DFT results

crystal	symmetry	method	net magnetic moment [μB per atom]
Li3Zn2SbO6	C2/m, #12	r2SCAN+rVV10	0.0
HgCd3Cl4F4	P-3m1, #164	HSE06+D3	0.0